First-principles data

Within PBE0-D3(BJ), the gas-phase reaction Co(guan)3 → Co(guan)2 + guan (guan: N,N'-diisopropyl-2-dimethylamidoguanidinato) is found to have a shortest Co-N distance to the leaving ligand in the reactant of 1.959 Å, a longest Co-N distance to the leaving ligand in the reactant of 1.971 Å, a total Wiberg-Mayer bond order to the leaving ligand of 0.84, a Bader charge on the leaving ligand in the reactant of -0.45 e and an electronic dissociation energy to unrelaxed fragments of 319 kJ/mol.

the gas-phase reaction Co(triaz)3 → Co(triaz)2 + triaz (triaz: 1,3-diisopropyltriazenido) was studied in PBE0-D3(BJ), where its shortest Co-N distance to the leaving ligand in the reactant equals 1.908 Å, its longest Co-N distance to the leaving ligand in the reactant equals 1.938 Å, its total Wiberg-Mayer bond order to the leaving ligand equals 0.90, its Bader charge on the leaving ligand in the reactant equals -0.45 e and its electronic dissociation energy to unrelaxed fragments equals 324 kJ/mol.